Computed values

formula; symmetry; functional; result
AgCuF3; P4/mmm; r2SCAN+U; largest spin moment within a sphere 0.80 μB
Sc3PtZn; Cmcm; r2SCAN meta-GGA; largest spin moment within a sphere 0.34 μB
CrTe2 (chromium ditelluride); P6_3/mmc; r2SCAN+rVV10; largest spin moment within a sphere 2.80 μB
Mn3Cr3O8; C2/m; r2SCAN+U; largest spin moment within a sphere 3.97 μB
Pb2MgNpO6; C2/m; r2SCAN+U; largest spin moment within a sphere 0.99 μB
CsHgBe2F8; C2/m; r2SCAN meta-GGA; largest spin moment within a sphere 0.30 μB
Fr2NaFeF6; Fm-3m; r2SCAN+U; largest spin moment within a sphere 4.11 μB
In2U3Se6; C2/m; r2SCAN+rVV10; largest spin moment within a sphere 2.43 μB
KMo2O2Cl6; C2/m; r2SCAN+U+rVV10; largest spin moment within a sphere 0.85 μB
Ba4CrAs4; P4_2/nmc; r2SCAN+rVV10; largest spin moment within a sphere 2.46 μB
PuWB4; Pbam; r2SCAN meta-GGA; "largest spin moment within a sphere 4.35 μB; best other order less best altermagnet -47 meV per magnetic atom"
Sr3Mn2Cu2Sb4; P-3m1; r2SCAN+rVV10; largest spin moment within a sphere 4.22 μB
Ba3Se; R-3m; r2SCAN+rVV10; largest spin moment within a sphere 0.26 μB
TlMnSbI6; P312; r2SCAN+U+rVV10; largest spin moment within a sphere 4.62 μB
Ba2FeScAsO3; P4/nmm; r2SCAN meta-GGA; largest spin moment within a sphere 2.98 μB
FeRuIr2; Pmmm; r2SCAN meta-GGA; largest spin moment within a sphere 3.08 μB